According to r2SCAN ΔSCF on r2SCAN+rVV10 geometries, a surface Ga atom (bonded to 3 O, and to O of the adsorbate; 2.0 Å below the adsorbate-free surface's top heavy atom) beside intact adsorbed hexafluoroacetylacetone (enol) on bare a-InGaZnO4 (adsorption density 0.86 nm⁻²) (remark: its lab check passed, but had no case like this; one small patch, and a learned potential made the glass; at best metastable, as a reacted form is lower; a bond of the surface opens) has a core-level Ga 2p3/2 binding-energy shift (relative to the substrate's own line) of 0.67 eV, an initial-state part of the Ga 2p3/2 shift (relative to the substrate's own line) of 0.41 eV and a final-state (screening) part of the Ga 2p3/2 shift (relative to the substrate's own line) of 0.26 eV.